[HISS + transition-state theory with r2SCAN prefactors] O-site vacancy in a low-density amorphous InGaZnO4 model (5.53 g/cm³), sample #2, 168 atoms (remark: a learned potential made the glass; not checked against measurements): activation energy of the defect diffusion coefficient, charge +2, 100–400 °C = 1.82 eV, log10 of the diffusion pre-exponential factor D_0 in cm²/s, charge state +2, 100 to 400 °C = 0.2
[CCSD(T)//ωB97X-D3(BJ)] reaction CHBr(g) + e⁻ → CH⁺(g) + Br(g) + 2e⁻ (remark: a ground state's spin is unsure; spin-contaminated): reaction threshold energy from thermochemistry at 0 K = 13.86 eV
[PBEsol on HSE06 geometries] GaP, Ga vacancy (V_Ga), charge 0, spin 3/2, about Td symmetry, nucleus: Ga with 4 P at 2.36 to 2.38 Å, 2.36 Å from the atom with the most spin, mean of 12 alike: Voronoi spin population of the atom = 0.018 electrons
[ωB97M-V//ωB97X-D3(BJ)] dissociative attachment of a free electron to HfH2F2 (gas phase, products HfHF2⁻ and H) (remark: not checked against measurements): reaction threshold energy from thermochemistry at 0 K = 2.60 eV
[ωB97X-D3(BJ)] gaseous CoHI(CO)2(NO) (remark: spin-contaminated): dipole moment = 3.54 D
[r2SCAN+rVV10] a shorted capacitor of wurtzite AlN (0001) between Ni(110) electrodes, 8 cation planes thick, fcc Ni strained to fit the film, abrupt single-domain model (remark: the same calculation in HSE06 missed its lab check): electron SBH at the interface on the tail side of the polarization vector = 3.39 eV, n-type Schottky barrier with polarisation pointing towards the interface = 2.71 eV, depth of the valence-band maximum below the electrode Fermi level (P away from the interface) = 1.52 eV, hole barrier Φ_h at the interface with positive bound polarization charge = 2.20 eV
[PBE0-D3(BJ)] gaseous Zr(OMe)4(thf), thf: tetrahydrofuran: minimum Zr-O distance from the central atom to a ligand = 1.925 Å, upper end of the range of central Zr to ligand O distances = 2.436 Å, q(Zr) of the central atom, IAO = 1.61 e, central-atom Zr charge from Bader charge analysis = 2.66 e
[ωB97X-D3(BJ)] activated complex in the gas-phase protolytic reaction TiI4 + CH3CH(CH3)OH → Ti(CH3CH(CH3)O)I3 + HI, singlet PES: unsigned imaginary frequency ν_i = 957 1/cm, sum of Hirshfeld charges on the atoms of the first reactant = -0.10 e
[DFT (PBEsol)] antipolar orthorhombic (Pbca) Hf0.5Zr0.5O2 with Ga on 6.25% of the cation sites and compensating vacancies on 1.56% of the O sites, clamped to the polar phase's (111) plane at +2% biaxial strain, in its own lowest orientation, one quasi-random Hf15Zr15Ga2O63 cell (remark: not checked against measurements): pseudocubic lattice parameter, shortest axis = 5.045 Å, length of the middle pseudocubic axis = 5.097 Å, longest edge of the pseudocubic cell = 5.254 Å
[DD-r2SCAN] monoclinic HfO2 (#14), Ir interstitial defect (Ir_i), net magnetization 1 μB (q = 0), 0 μB (q = -1), metastable geometry for q = 0 (remark: one charge is never the lowest (negative U); the host also self-traps holes; such values missed their lab check): vertical emission energy for radiative hole capture at charge state -1 = 2.84 eV, Franck-Condon photoionization energy for hole release from charge 0 = 5.10 eV
[r2SCAN+rVV10] F2 on β-Si3N4(0001) with surface coverages of 6.0 NH2/nm² and 6.0 NH/nm², coverage 0.67 per nm², reacted: split into NH2F (with NH2 from the surface, unbound) and F (on Si), 1 F-F bond opened: d_min(F_ads-Si_surf) = 1.61 Å, d_min(F_ads-N_surf) = 1.45 Å, shortest H···F hydrogen-bond distance (surface N-H donor) = 2.09 Å
[ωB97M-V//ωB97X-D3(BJ)] gas-phase dissociation C6H5I⁻ → C6H4I⁻ (SMILES Ic1[c]cccc1) + H, parent molecule: iodobenzene (remark: not checked against measurements): reaction energy for dissociation at 0 K = 3.40 eV